{"formula": "Si-O bond breaking by H3PO4(aq) in SiO2 modeled as a Si(OSiH3)(OH)2-OSiH3 cluster", "case": "no further explicit waters, etchant at 1 mol/L, associative path", "xc": "ωB97M-V/C-PCM//B3LYP-D4", "remark": "this method missed its lab check", "Gibbs energy of activation at 25 °C taken as the largest increase from the reactants or any preceding minimum [kJ/mol]": 76.5, "log10(k_Eyring/s⁻¹) per bond at 25 °C with 1 mol/L etchant": -0.6}
{"formula": "aqueous cleavage of the Si-B bond of Si(OH)3-BH3⁻ (a cluster model of boron-doped silicon) by F⁻", "case": "3 further explicit waters, etchant at 1 mol/L, a second alternative to the lowest path found, dissociative path", "xc": "PBE0-D3(BJ)/SMD//B3LYP-D4", "remark": "this method missed its lab check; continuum solvation is poor at so high a charge", "Gibbs energy of activation at 25 °C taken as the largest increase from the reactants or any preceding minimum [kJ/mol]": 144.9}
{"formula": "hydrolytic cleavage of the aluminum–phosphorus bond of the AlP model compound Al(OH)2(H2O)-PH2 by H2O in an aqueous medium", "case": "3 further explicit waters, in pure water, an alternative to the lowest path found, hydrolysis", "xc": "PBE0-D3(BJ)/SMD//B3LYP-D4", "remark": "this method missed its lab check; the metal has fewer neighbors than in many solids, so may react far more easily than its film; the metal may hold too few waters; ωB97M-V's barriers on metals are below measured ones", "Gibbs energy of activation at 25 °C taken as the largest increase from the reactants or any preceding minimum [kJ/mol]": 39.0}
{"formula": "the aqueous oxidation of the Si-Si bond of SiF3-SiH3 (a cluster model of silicon) by H2O2 with NH3", "case": "3 further explicit waters, etchant at 1 mol/L, its parts already together, multistep oxidation", "xc": "LC-ωPBE-D3(BJ)/SMD//B3LYP-D4", "remark": "this method missed its lab check; a deeper minimum may come first, from which it would be higher", "Gibbs energy of activation at 25 °C taken as the largest increase from the reactants or any preceding minimum [kJ/mol]": 56.0, "lg(k/s⁻¹) per bond from Eyring theory at 25 °C and c(preassociated etchant) = 1 mol/L": 3.0}
{"formula": "Sn–O bond cleavage in Sn(OH)3-OSn(OH)3 (a cluster model of SnO2) by HF2⁻ in aqueous solution", "case": "2 further explicit waters, etchant at 1 mol/L, a path on which the metal first binds the new group", "xc": "ωB97M-V/C-PCM//B3LYP-D4", "remark": "this method missed its lab check; the metal has fewer neighbors than in many solids, so may react far more easily than its film; the metal may hold too few waters; ωB97M-V's barriers on metals are below measured ones; forms with a further bridge, which can be much lower, were left out", "Gibbs energy of activation at 25 °C taken as the largest increase from the reactants or any preceding minimum [kJ/mol]": 53.0, "log10(k_Eyring/s⁻¹) per bond at 25 °C with 1 mol/L etchant": 3.5}
{"formula": "hydrolytic cleavage of the silicon–oxygen bond of the SiO2 model compound Si(OH)F2-OSiH3 by H2O in an aqueous medium", "case": "4 further explicit waters, in pure water, associative path", "xc": "ωB97M-V/C-PCM//B3LYP-D4", "remark": "this method missed its lab check", "Gibbs energy of activation at 25 °C taken as the largest increase from the reactants or any preceding minimum [kJ/mol]": 55.0, "log10 of the per-bond transition state theory rate in s⁻¹ at 25 °C in pure H2O": 3.2}
{"formula": "the aqueous cleavage of the Ge-Ge bond of GeH(GeH3)2-GeH3 (a cluster model of germanium) by acid hydrolysis with H3O⁺", "case": "3 further explicit waters, etchant at 1 mol/L, dissociative path", "xc": "ωB97M-V/C-PCM//B3LYP-D4", "remark": "this method missed its lab check; ωB97M-V's barriers for Ge and SiGe are far above those from measured etch rates", "Gibbs energy of activation at 25 °C taken as the largest increase from the reactants or any preceding minimum [kJ/mol]": 210.7, "log10(k_Eyring/s⁻¹) per bond at 25 °C with 1 mol/L etchant": -24.1}
{"formula": "hydrolytic cleavage of the molybdenum–oxygen bond of the MoO3 model compound MoO2(OH)-OMoO2OH by H2O in an aqueous medium", "case": "1 further explicit water, in pure water, hydrolysis", "xc": "PBE0-D3(BJ)/SMD//B3LYP-D4", "remark": "this method missed its lab check; the metal has fewer neighbors than in many solids, so may react far more easily than its film; the metal may hold too few waters; ωB97M-V's barriers on metals are below measured ones; forms with a further bridge, which can be much lower, were left out", "Gibbs energy of activation at 25 °C taken as the largest increase from the reactants or any preceding minimum [kJ/mol]": 29.8, "log10 of the per-bond transition state theory rate in s⁻¹ at 25 °C in pure H2O": 7.6}
{"formula": "Si–O bond cleavage in the borosilicate glass cluster model Si(OH)3–OB(OH)3⁻ by aqueous H2PO4⁻", "case": "3 further explicit waters, etchant at 1 mol/L, an alternative to the lowest path found, associative path", "xc": "PBE0-D3(BJ)/SMD//B3LYP-D4", "remark": "this method missed its lab check; continuum solvation is poor at so high a charge", "Gibbs energy of activation at 25 °C taken as the largest increase from the reactants or any preceding minimum [kJ/mol]": 62.0}
{"formula": "aqueous Si-Si bond oxidation reaction SiH2(OH)-SiH3 + H2SO5 (cluster model of silicon)", "case": "3 further explicit waters, etchant at 1 mol/L, its parts already together, multistep oxidation", "xc": "r²SCAN-D4/SMD//B3LYP-D4", "remark": "this method missed its lab check", "Gibbs energy of activation at 25 °C taken as the largest increase from the reactants or any preceding minimum [kJ/mol]": 53.4, "lg(k/s⁻¹) per bond from Eyring theory at 25 °C and c(preassociated etchant) = 1 mol/L": 3.4}
{"formula": "oxidation of the Si–Si bond in the silicon cluster model SiH2(OH)-SiH3 by ClO⁻ in aqueous solution", "case": "3 further explicit waters, etchant at 1 mol/L, one-step oxidation", "xc": "LC-ωPBE-D3(BJ)/SMD//B3LYP-D4", "remark": "this method missed its lab check; only the oxidant's O transfer was searched, and its Cl transfer may be much faster", "Gibbs energy of activation at 25 °C taken as the largest increase from the reactants or any preceding minimum [kJ/mol]": 44.1, "log10(k_Eyring/s⁻¹) per bond at 25 °C with 1 mol/L etchant": 5.1}
{"formula": "the aqueous cleavage of the Si-O bond of SiF-O at a corner of the cube Si8O12, whose other corners bear H (a cluster model of SiO2) by acid hydrolysis with H3O⁺", "case": "3 further explicit waters, etchant at 1 mol/L, associative path", "xc": "ωB97M-V/C-PCM//B3LYP-D4", "remark": "this method missed its lab check; probably too high, as the hydronium must stay beside the bond", "Gibbs energy of activation at 25 °C taken as the largest increase from the reactants or any preceding minimum [kJ/mol]": 110.2, "log10(k_Eyring/s⁻¹) per bond at 25 °C with 1 mol/L etchant": -6.5}
{"formula": "water-induced rupture of the Si–Si bond in the model SiGe cluster SiF3-Si(GeH3)3 in aqueous medium", "case": "3 further explicit waters, in pure water, an alternative to the lowest path found, associative path", "xc": "r²SCAN-D4/SMD//B3LYP-D4", "remark": "this method missed its lab check", "Gibbs energy of activation at 25 °C taken as the largest increase from the reactants or any preceding minimum [kJ/mol]": 71.1}
{"formula": "Ge-Ge bond oxidation by ClO⁻ in water (Ge cluster model Ge(GeH3)2(OH)-GeH3)", "case": "3 further explicit waters, etchant at 1 mol/L, an alternative to the lowest path found, multistep oxidation", "xc": "LC-ωPBE-D3(BJ)/SMD//B3LYP-D4", "remark": "this method missed its lab check; rough, as a constrained structure stands in for a saddle; only the oxidant's O transfer was searched, and its Cl transfer may be much faster; ωB97M-V's barriers for Ge and SiGe are far above those from measured etch rates", "Gibbs energy of activation at 25 °C taken as the largest increase from the reactants or any preceding minimum [kJ/mol]": 124.3}
{"formula": "the aqueous cleavage of the In-As bond of In(OH)2(H2O)-AsH2 (a cluster model of InAs) by acid hydrolysis with H3O⁺", "case": "no further explicit waters, etchant at 1 mol/L, hydrolysis", "xc": "ωB97M-V/SMD//B3LYP-D4", "remark": "this method missed its lab check; the metal has fewer neighbors than in many solids, so may react far more easily than its film; the metal may hold too few waters; with so few waters the barrier may be far off; ωB97M-V's barriers on metals are below measured ones", "Gibbs energy of activation at 25 °C taken as the largest increase from the reactants or any preceding minimum [kJ/mol]": 124.6, "log10(k_Eyring/s⁻¹) per bond at 25 °C with 1 mol/L etchant": -9.0}
{"formula": "Si-O bond breaking by F⁻(aq) in SiO2 modeled as a SiF3-OSiH3 cluster", "case": "4 further explicit waters, etchant at 1 mol/L, an alternative to the lowest path found, associative path", "xc": "r²SCAN-D4/SMD//B3LYP-D4", "remark": "this method missed its lab check; rough, as a constrained structure stands in for a saddle", "Gibbs energy of activation at 25 °C taken as the largest increase from the reactants or any preceding minimum [kJ/mol]": 30.7}
{"formula": "Ta-O bond breaking by F⁻(aq) in Ta2O5 modeled as a TaO(OH)2-OTaO(OH)2 cluster", "case": "1 further explicit water, etchant at 1 mol/L, a path on which the metal first binds the new group", "xc": "r²SCAN-D4/SMD//B3LYP-D4", "remark": "this method missed its lab check; the metal has fewer neighbors than in many solids, so may react far more easily than its film; the metal may hold too few waters; with so few waters the barrier may be far off; ωB97M-V's barriers on metals are below measured ones; forms with a further bridge, which can be much lower, were left out", "Gibbs energy of activation at 25 °C taken as the largest increase from the reactants or any preceding minimum [kJ/mol]": 43.8, "log10(k_Eyring/s⁻¹) per bond at 25 °C with 1 mol/L etchant": 5.1}
{"formula": "SiH(OH)-Si + NH2O⁻ reaction in water (Si–Si cleavage, (100)-like edge of the H-capped Si10 cage)", "case": "3 further explicit waters, etchant at 1 mol/L, associative path", "xc": "ωB97M-V/SMD//B3LYP-D4", "remark": "this method missed its lab check", "Gibbs energy of activation at 25 °C taken as the largest increase from the reactants or any preceding minimum [kJ/mol]": 42.7, "log10(k_Eyring/s⁻¹) per bond at 25 °C with 1 mol/L etchant": 5.3, "dilute-limit log k at 25 °C (k = second-order Eyring rate constant per bond in M⁻¹ s⁻¹)": 9.5}
{"formula": "aqueous cleavage of the Si-O bond of Si(C(CH3)3)(CH3)2-OSiH3 (a cluster model of a silylated oxide or low-k film) by water (helped by H3PO4)", "case": "3 further explicit waters, etchant at 1 mol/L, direct path with no adduct", "xc": "LC-ωPBE-D3(BJ)/SMD//B3LYP-D4", "remark": "this method missed its lab check", "Gibbs energy of activation at 25 °C taken as the largest increase from the reactants or any preceding minimum [kJ/mol]": 124.6, "log10(k_Eyring/s⁻¹) per bond at 25 °C with 1 mol/L etchant": -9.0}
{"formula": "the aqueous oxidation of the Si-Ge bond of Si(GeH3)3-GeH3 (a cluster model of SiGe) by peracetic acid with HF", "case": "3 further explicit waters, etchant at 1 mol/L, its parts already together, one-step oxidation", "xc": "PBE0-D3(BJ)/SMD//B3LYP-D4", "remark": "this method missed its lab check; ωB97M-V's barriers for Ge and SiGe are far above those from measured etch rates", "Gibbs energy of activation at 25 °C taken as the largest increase from the reactants or any preceding minimum [kJ/mol]": 117.1, "lg(k/s⁻¹) per bond from Eyring theory at 25 °C and c(preassociated etchant) = 1 mol/L": -7.7}
{"formula": "Ge-Si bond breaking by H2O, with assistance from H3PO4, in the water-solvated GeH2(OH)-SiH3 cluster model of SiGe", "case": "3 further explicit waters, etchant at 1 mol/L, an alternative to the lowest path found, direct path with no adduct", "xc": "PBE0-D3(BJ)/SMD//B3LYP-D4", "remark": "this method missed its lab check; ωB97M-V's barriers for Ge and SiGe are far above those from measured etch rates", "Gibbs energy of activation at 25 °C taken as the largest increase from the reactants or any preceding minimum [kJ/mol]": 171.8}
{"formula": "acid hydrolysis of the Si–F bond in Si(OH)3-F by aqueous H3O⁺", "case": "2 further explicit waters, etchant at 1 mol/L, associative path", "xc": "DLPNO-CCSD(T)/CBS//B3LYP-D4 plus ωB97M-V/SMD solvation", "remark": "this method missed its lab check; probably too high, as the hydronium must stay beside the bond", "Gibbs energy of activation at 25 °C taken as the largest increase from the reactants or any preceding minimum [kJ/mol]": 97.4, "log10(k_Eyring/s⁻¹) per bond at 25 °C with 1 mol/L etchant": -4.3}
{"formula": "the aqueous oxidation of the Si-Si bond of SiH2-Si on an edge of a ten-atom cage cut from silicon and capped with H, as on a (100) face (a cluster model of silicon) by H2O2 with HCl", "case": "3 further explicit waters, etchant at 1 mol/L, its parts already together, one-step oxidation", "xc": "ωB97M-V/SMD//B3LYP-D4", "remark": "this method missed its lab check", "Gibbs energy of activation at 25 °C taken as the largest increase from the reactants or any preceding minimum [kJ/mol]": 130.4, "lg(k/s⁻¹) per bond from Eyring theory at 25 °C and c(preassociated etchant) = 1 mol/L": -10.0}
{"formula": "hydrolytic cleavage of the silicon–oxygen bond of the SiO2 model compound Si(OH)F2-OSiH3 by H3O⁺ in aqueous acid", "case": "1 further explicit water, etchant at 1 mol/L, an alternative to the lowest path found, associative path", "xc": "LC-ωPBE-D3(BJ)/SMD//B3LYP-D4", "remark": "this method missed its lab check; with so few waters the barrier may be far off", "Gibbs energy of activation at 25 °C taken as the largest increase from the reactants or any preceding minimum [kJ/mol]": 105.1}
{"formula": "aqueous-phase reaction of HF with Si(SiH3)(OH)2-SiH3 (Si cluster model) that breaks the Si-Si bond", "case": "no further explicit waters, etchant at 1 mol/L, direct path with no adduct", "xc": "DLPNO-CCSD(T)/CBS//B3LYP-D4 plus ωB97M-V/SMD solvation", "remark": "this method missed its lab check", "Gibbs energy of activation at 25 °C taken as the largest increase from the reactants or any preceding minimum [kJ/mol]": 168.3, "log10(k_Eyring/s⁻¹) per bond at 25 °C with 1 mol/L etchant": -16.7}
{"formula": "aqueous cleavage of the Si-Si bond of SiF-Si across the dimer of a nine-atom cage cut from Si(100) and capped with H (a cluster model of silicon) by water", "case": "3 further explicit waters, in pure water, associative path", "xc": "r²SCAN-D4/SMD//B3LYP-D4", "remark": "this method missed its lab check", "Gibbs energy of activation at 25 °C taken as the largest increase from the reactants or any preceding minimum [kJ/mol]": 64.9, "log10 of the per-bond transition state theory rate in s⁻¹ at 25 °C in pure H2O": 1.4}
{"formula": "NH3-assisted hydrolysis of the Si–Si bond in the silicon cluster model SiHF2-SiH3 in aqueous solution", "case": "3 further explicit waters, etchant at 1 mol/L, associative path", "xc": "DLPNO-CCSD(T)/CBS//B3LYP-D4 plus ωB97M-V/SMD solvation", "remark": "this method missed its lab check", "Gibbs energy of activation at 25 °C taken as the largest increase from the reactants or any preceding minimum [kJ/mol]": 55.0, "log10(k_Eyring/s⁻¹) per bond at 25 °C with 1 mol/L etchant": 3.2}
{"formula": "Zn–Se bond cleavage in Zn(OH)(H2O)2-SeH (a cluster model of ZnSe) by OH⁻ in aqueous solution", "case": "3 further explicit waters, etchant at 1 mol/L, hydrolysis", "xc": "LC-ωPBE-D3(BJ)/SMD//B3LYP-D4", "remark": "this method missed its lab check; the metal has fewer neighbors than in many solids, so may react far more easily than its film; the metal may hold too few waters; ωB97M-V's barriers on metals are below measured ones", "Gibbs energy of activation at 25 °C taken as the largest increase from the reactants or any preceding minimum [kJ/mol]": 45.5, "log10(k_Eyring/s⁻¹) per bond at 25 °C with 1 mol/L etchant": 4.8}
{"formula": "aqueous cleavage of the Ga-O bond of Ga(OH)2(H2O)-OIn(OH)2(H2O) (a cluster model of an oxide of In, Ga, Zn or Sn, such as IGZO or ITO) by HF with H3O⁺", "case": "3 further explicit waters, etchant at 1 mol/L, its parts already together, a path on which the metal first binds the new group", "xc": "ωB97M-V/SMD//B3LYP-D4", "remark": "this method missed its lab check; the metal has fewer neighbors than in many solids, so may react far more easily than its film; the metal may hold too few waters; ωB97M-V's barriers on metals are below measured ones; forms with a further bridge, which can be much lower, were left out", "Gibbs energy of activation at 25 °C taken as the largest increase from the reactants or any preceding minimum [kJ/mol]": 29.1, "lg(k/s⁻¹) per bond from Eyring theory at 25 °C and c(preassociated etchant) = 1 mol/L": 7.7}
{"formula": "hydrolytic cleavage of the silicon–germanium bond of the SiGe model compound Si(OH)3-Ge(SiH3)3 by H2O in an aqueous medium", "case": "3 further explicit waters, in pure water, associative path", "xc": "LC-ωPBE-D3(BJ)/SMD//B3LYP-D4", "remark": "this method missed its lab check; ωB97M-V's barriers for Ge and SiGe are far above those from measured etch rates", "Gibbs energy of activation at 25 °C taken as the largest increase from the reactants or any preceding minimum [kJ/mol]": 69.0, "log10 of the per-bond transition state theory rate in s⁻¹ at 25 °C in pure H2O": 0.7}
{"formula": "H3PO4-mediated scission of the Si–O bond of Si(CH2OH)(OH)2-OSiH3, a cluster model of a low-κ film or a silane monolayer, in water", "case": "3 further explicit waters, etchant at 1 mol/L, associative path", "xc": "ωB97M-V/SMD//B3LYP-D4", "remark": "this method missed its lab check", "Gibbs energy of activation at 25 °C taken as the largest increase from the reactants or any preceding minimum [kJ/mol]": 64.2, "log10(k_Eyring/s⁻¹) per bond at 25 °C with 1 mol/L etchant": 1.5, "dilute-limit log k at 25 °C (k = second-order Eyring rate constant per bond in M⁻¹ s⁻¹)": 1.5}
{"formula": "Si–O bond cleavage in Si(OSiH3)(OH)F-OSiH3 (a cluster model of SiO2) by H2PO4⁻ in aqueous solution", "case": "3 further explicit waters, etchant at 1 mol/L, associative path", "xc": "r²SCAN-D4/SMD//B3LYP-D4", "remark": "this method missed its lab check", "Gibbs energy of activation at 25 °C taken as the largest increase from the reactants or any preceding minimum [kJ/mol]": 35.7, "log10(k_Eyring/s⁻¹) per bond at 25 °C with 1 mol/L etchant": 6.5}